Calculated properties

compound & space group & system & method & remark & result \\
\hline
In_Hf defect near the interface between amorphous HfO₂ and the amorphous InGa₃Zn₂O₈ beneath it & - & site in the amorphous HfO₂ film, 0.4 Å off interface 1, CN = 6 (O) & HSE06 & one site in one model & net spin moment (charge state -1) 0.00 μB; length of the In atom's shortest bond, to O (charge state -1) 2.069 Å; intrinsic atomic orbital (IAO) charge of the In atom (charge state -1) 1.24 e \\
first transition state in the aqueous cleavage of the Zr-O bond of Zr(OSiH3)2(OH)-OSiH3 (a cluster model of a silicate of Zr) by HF & - & 3 further explicit waters, etchant at 1 mol/L, a path on which the metal first binds the new group; at this point: Zr-F forms & ωB97M-V/SMD//B3LYP-D4 & - & Zr-O Wiberg bond order (bond to the leaving group) 0.82; intrinsic atomic orbital charge on the central Zr 1.74 e; intrinsic atomic orbital charge on the leaving O -0.92 e; Zr-F Wiberg bond order (forming bond) 0.14 \\
a-InGaZnO (In:Ga:Zn = 2:3:1) & - & O atom (of those within 4 Å) whose 1s level changes most at an O vacancy (charge 0) & LAK ΔSCF on r2SCAN geometries & not checked against measurements; a learned potential made the glass; some sites may ionize in a larger cell; some sites include a lasting rearrangement of the glass & core-level O 1s binding-energy shift (relative to its element's mean in the defect-free film, mean over 32 sites) -0.16 eV; core-level O 1s binding-energy shift (relative to its element's mean in the defect-free film, lowest of 32 sites) -1.08 eV; core-level O 1s binding-energy shift (relative to its element's mean in the defect-free film, highest of 32 sites) 1.27 eV; scatter (1σ) of the core-level O 1s binding-energy shift (over 32 sites) 0.55 eV; core-level O 1s binding-energy shift (relative to its element's mean in the defect-free film, mean over the 6 sites where it's bonded to 2 In and 1 Ga) -0.56 eV; core-level O 1s binding-energy shift (relative to its element's mean in the defect-free film, mean over the 3 sites where it's bonded to 2 In, 1 Ga and 1 Zn) 0.06 eV \\
a single Sn adatom on Si(100)-(2×1), with one Cl on each dimer atom & - & - & rev-vdW-DF2 & the same calculation in r2SCAN+rVV10 missed its lab check on metal adatoms; the adatom is metastable, as it's lower once it enters or rearranges the surface & adsorption energy from the free atom (negative if bound) -1.541 eV \\
monoclinic Ga₂O₃ & - & K_Ga, Ga site surrounded by 6 O atoms averaging 2.00 Å away, m_tot(q = -1) = 1 μB, m_tot(q = -2) = 0 μB & HSE06 & one charge is never the lowest (negative U); such energies were too low in their lab check & vertical emission energy if radiative (electron capture at charge -1) 1.31 eV; vertical photoionization energy (electron release from charge -2) 3.61 eV \\
the gas-phase dissociative ionization e⁻ + AgCl(PMe3) → Ag(PMe3)⁺ + Cl + 2 e⁻ & - & - & CCSD(T)//ωB97X-D3(BJ) & not checked against measurements & thermochemical threshold energy at 0 K 9.70 eV \\
amorphous SiO2 on amorphous InGaZnO4 & - & added O atom (bonded to 2 Zn at 1.93 to 2.05 Å and 2 In at 2.13 to 2.23 Å; 6.2 Å into the amorphous InGaZnO4 from the interface) at interstitial O (charge 0; 6.2 Å into the amorphous InGaZnO4 from the interface) in a stack & HSE06 & one small model of the interface; includes a wider rearrangement of the stack; atoms move off their sites & intrinsic-atomic-orbital (IAO) charge of O (ground state) -1.12 e \\
amorphous InGaZnO4 with 6.9 OH per nm² & - & band of the O-H stretch of weakly hydrogen-bonded OH bonded to Ga (one mode per cell) at the reacting site before the step O-H* + WF6 → O-WF5* + HF, 1.2 nm² cell & PBEsol & not checked against measurements; one small patch, and a learned potential made the glass & infrared intensity (per cell, field normal to the surface) 0.0 km/mol \\
RuTi & Pm-3m & dissolved Os, rich limits set by the pure elements or spontaneous vacancies, ignoring other compounds & RPBE on r2SCAN geometries & the same calculation in r2SCAN missed its lab check & equilibrium activation energy of diffusion by Ru vacancies, from its most stable site (Ru-rich) 7.25 eV; equilibrium activation energy of diffusion by Ru vacancies, from its most stable site (Ti-rich) 5.77 eV \\
O vacancy near the interface of SiO₂ on relaxed Si₀.₂₅Ge₀.₇₅(001) & - & 0.1 Å into the Si0.25Ge0.75 from interface 1, total charge +1, reaction: Si-H-Si → Si-Si + H on a nearby anion & r2SCAN + harmonic transition-state theory & one path at one site in one model; the products have a lower arrangement; only H's modes are counted; no tunnelling; not checked against measurements & kinetic isotope effect on the reverse rate, hydrogen over deuterium (at 125 °C) 3.6; kinetic isotope effect on the reverse rate, hydrogen over deuterium (at 400 °C) 2.2 \\
GaAs & - & N_As–S_As center, charge +1, Cs symmetry, local vibrational mode: the 3rd highest of 3 & HSE06 at r2SCAN's lattice & the cell may be too small & harmonic wavenumber (64-site cell, one k-point) 438 cm-1 \\
α-cristobalite SiO₂(101) surface with 4.9 single silanol groups/nm² & - & reaction Al-O-H* + LaCp3 → Al-O-La(C5H5)2* + CpH (next cycle's ligand exchange; following O-H* + AlMe3 → O-AlMe2* + CH4 and then O-AlMe2* + H2O → O-AlMe(OH)* + CH4 and then O-AlMe(OH)* + H2O → O-Al(OH)2* + CH4; the grafted Al is bonded to one O and one OH of the surface), slab area 1.63 nm² per cell & RPBE//r2SCAN+rVV10 & not checked against measurements; the reference surface relaxed to a lower form; the starting fragment isn't quite the equation's & adsorption energy before reaction (negative if bound) 0.02 eV; reaction energy (from the separated reactants to the separated products) -0.52 eV; reaction energy (from the separated reactants to the adsorbed products, before desorption) -0.25 eV; desorption energy of the gaseous product -0.27 eV \\
In-Zn-O in the amorphous phase (In:Zn at. ratio 1:3) & - & O atom (neighbours Zn at 1.92 Å (which has 4 O), Zn at 1.96 Å (3 O), In at 2.12 Å (5 O), Zn at 2.27 Å (3 O); 2.71 Å from the defect) at interstitial H (charge -1; as H on metal; nearest metals Zn at 1.6 Å, Zn at 1.7 Å, In at 3.0 Å, Zn at 3.0 Å and In at 3.1 Å) & r2SCAN ΔSCF & not checked against measurements; a learned potential made the glass; the structure isn't a minimum in HSE06; usually not the lowest form at this charge; without the cell's charged background, about 0.2 eV higher per unit of positive charge & core-level O 1s binding-energy shift (relative to its element's mean in the defect-free film) -0.33 eV \\
TaP & I41md & free-standing 0.57 nm thick (001) film, 4 atomic layers, unlike faces with the top one Ta-terminated, with 9 Cl atoms/nm² adsorbed in an ordered layer on the top face, 300 K, current along the more conductive in-plane <100> axis & PBEsol on rescaled r2SCAN geometries & not checked against measurements; for the clean film: functionals differ widely on its moments & ratio to the clean film's ballistic conductance (along the same crystal direction) 1.03 \\
bare W(110) & - & F atom (in F4W; bonded to W, and to W of the surface; F-W 1.99 Å, F-surface W 2.12 Å) of the adsorbed product of the step WF5* → WF4* + F* (earlier: WF6 dissociates at its bond to F), coverage 0.88 per nm² & r2SCAN ΔSCF on r2SCAN+rVV10 geometries & not checked against measurements; the product may have lower forms & core-level F 1s binding-energy shift (relative to F bonded to W in gaseous WF6, after adding the adsorbate-free surface's work function) -3.29 eV; initial-state part of the F 1s shift (relative to F bonded to W in gaseous WF6, after adding the adsorbate-free surface's work function) -0.28 eV; final-state (screening) part of the F 1s shift (relative to F bonded to W in gaseous WF6, after adding the adsorbate-free surface's work function) -3.01 eV \\
amorphous In-Ga oxide (In:Ga = 3:1) & - & In atom (bonded to 5 O; to 6 O without the defect; 2.38 Å from the defect) at an O vacancy holding two H (charge +2; as one H on metal and a hydroxyl; the missing O was bonded to 3 In and 1 Ga; nearest metals Ga at 2.0 Å, In at 2.1 Å, In at 2.2 Å, In at 2.4 Å and In at 3.6 Å) & LAK on r2SCAN geometries & such values missed their lab check, which had only other elements; a learned potential made the glass & quadrupole coupling C_Q of ¹¹⁵In -102 MHz \\
a-InGaZnO (In:Ga:Zn = 1:3:6) & - & Ga atom (bonded to 4 O; 3.30 Å from the defect) at an O vacancy holding one H (charge +1; as H on metal; the missing O was bonded to 1 Ga and 3 Zn; nearest metals Ga at 1.8 Å, Zn at 2.0 Å, Zn at 2.3 Å, Zn at 2.8 Å and Ga at 3.4 Å) & LAK on r2SCAN geometries & such values missed their lab check; a learned potential made the glass & quadrupole coupling C_Q of ⁷¹Ga 14.8 MHz \\
HfS₂ in space group P-3m1 doped to 6.2×10²⁰ cm⁻³ with N on the S sublattice (2.08% of sites) & - & layered bulk, periodic dopants (q = 0), undoped r2SCAN+rVV10 cell, w/o SOC & TASK on r2SCAN+rVV10 geometries & not checked against measurements & number of free holes per dopant 1 \\
4H-SiC & - & B_C–Ge_Si center, 4H crystal, complex on hexagonal (h) silicon and cubic (k) carbon sites, Q = 0, electron spin 1/2, roughly C1 geometry & r2SCAN on HSE06 geometries & - & net spin on all the B atoms 0.28 electrons; net spin on all the C atoms 0.55 electrons; net spin on all the Ge atoms 0.06 electrons; net spin on all the Si atoms 0.11 electrons \\
oxygen vacancy (V_O) in the vicinity of the β-Ga₂O₃(2̄01)/amorphous Al₂O₃ interface & - & site in the amorphous Al₂O₃ film, 1.4 Å off interface 1, CN = 3 (Al) & TASK & one site in one model; a lower structure may be missing; the same calculation in HSE06 missed its lab check & effective correlation energy U (charge +1) -0.69 eV \\
the gas-phase addition Mo((CH3)3CN)2Cl2 + BH3 → MoH(BH2NC(CH3)3)((CH3)3CN)Cl2 & - & - & r2SCAN-D4//ωB97X-D3(BJ) & not checked against measurements; a species has a lower, rearranged form & reaction enthalpy at 298 K -93.2 kJ/mol \\
TaSi₂ & P6₂22 & C40-type, [101̄0] tensile loading, transverse and shear stresses relaxed & RPBE & not checked against measurements & engineering tensile strain at the peak stress 15 % \\
gaseous SiEt(NMe2)3 & - & name: tris(dimethylamino)(ethyl)silane & G0W0@ωB97X-D3(BJ)//ωB97X-D3(BJ) & not checked against measurements & binding energy of occupied level 20 (counted from the highest, with levels of like energy grouped) 21.0 eV; binding energy of occupied level 21 (counted from the highest, with levels of like energy grouped) 22.7 eV; binding energy of occupied level 22 (counted from the highest, with levels of like energy grouped) 23.9 eV; binding energy of occupied level 23 (counted from the highest, with levels of like energy grouped) 27.2 eV; binding energy of occupied level 24 (counted from the highest, with levels of like energy grouped) 27.8 eV \\
P_Rh at the Σ3 (111)[11̄0] STGB in CsCl-type RhAl & - & one solute per 0.61 nm² of boundary area & r2SCAN & not checked against measurements; the fracture surfaces are metastable & Rice-Wang change in the work of separation per solute atom (negative if embrittling) (solute at its most stable site on either fracture surface) -1.87 eV; change in the work of separation per area (solute at its most stable site on either fracture surface) -0.49 J/m² \\
Hf₀.₅Zr₀.₅O₂ in the antipolar orthorhombic phase, space group Pbca (No. 61) & - & polar-phase (011) in-plane lattice, ε∥ = -2%, this phase in its lowest-energy epitaxial orientation, single quasirandom Hf₁₆Zr₁₆O₆₄ supercell & HSE06 on r2SCAN+rVV10 geometries & not checked against measurements & calculated band gap 5.71 eV \\
anti-aligned CdCl₂-on-SnSe₂ bilayer in the AbC BaC registry & - & bottom-up stacking notation, uppercase anions, strained into a commensurate 1×1 cell & rev-vdW-DF2 & not checked against measurements; sensitive to the choice of valence shells & energy relative to AbC AcB stacking 0.39 meV per unit cell; interlayer spacing between the facing atomic planes 3.068 Å \\
aqueous Si-N scission of Si(NHSiH₃)F₂-NHSiH₃ (SiN cluster model) by 2 HF & - & 3 additional explicit water molecules, 1 M preassociated etchant, associative pathway & ωB97M-V/SMD//B3LYP-D4 & this method missed its lab check & Gibbs energy of the fifth transition state relative to the separated reactants (2 H transfers, 25 °C) -37.9 kJ/mol; Gibbs energy of the fifth intermediate relative to the separated reactants (adduct, 25 °C) -62.6 kJ/mol; Gibbs energy of the sixth transition state relative to the separated reactants (Si-N breaks, 25 °C) -19.5 kJ/mol; Gibbs energy of the product complex relative to the separated reactants (25 °C) -89.4 kJ/mol \\
a 6-atom Pd cluster on bare CoSi2(111), ending in a Si-Co-Si trilayer & - & lowest flat-lying form & r2SCAN+rVV10 & the flat form isn't level & shortest Pd-Pd distance within the cluster 2.74 Å; shortest distance to a surface Si atom 2.35 Å; net Bader charge on the cluster -2.50 e; net Hirshfeld spin moment on the cluster 0.0 μB; adhesion energy against the free cluster frozen in this shape (positive if bound) 22.65 eV \\
In-Zn-O in the amorphous phase (In:Zn at. ratio 2:1) & - & In atom (bonded to 5 O at 2.08 to 2.28 Å), undefected host, quenched structure no. 3 & r2SCAN & such values missed their lab check, which had only other elements; a learned potential made the glass & quadrupole coupling C_Q of ¹¹⁵In 312 MHz; field-gradient asymmetry η 0.33 \\
reaction AlH3(N(CH3)3)* → AlH3* + N(CH3)3* on Al/Sc-terminated Al3Sc(111) precovered with 3.0 (Cp) per nm² & - & cell cross-section 2.03 nm^2 & optB88-vdW//rev-vdW-DF2 & the same calculation in rev-vdW-DF2 missed its lab check on clean surfaces' barriers; may include a further rebuilding of the surface; no saddle was found on the path & energy of the proposed path's top relative to the gas-phase reactant -0.72 eV \\
W₂C & P3̄1m & Sb_C, most stable of the symmetry-inequivalent sites, chemical-potential limits from the pure elements or the onset of spontaneous vacancies, other compounds neglected & r2SCAN & not checked against measurements & solution energy (W-rich, Sb from bulk Sb) 7.34 eV; solution energy (C-rich, Sb from bulk Sb) 7.43 eV \\
fluorinated α-Al₂O₃(0001) with 15.3 F/nm² & - & ligand transfer F* + AlH(CH3)2 → H* + AlF(CH3)2, which hands H to a top Al atom (originally bonded to 3 O and 3 F), 1.37 nm^2 surface supercell & ωB97M-V//r2SCAN+rVV10 & r2SCAN+rVV10 missed its lab check on barriers; a lower path may exist & activation barrier (from the adsorbed state) 1.67 eV; transition-state energy (relative to the separated reactants) 1.26 eV; reverse barrier (from an intermediate) 1.51 eV; overall barrier (largest rise from any state to a later one, desorption included) 1.67 eV \\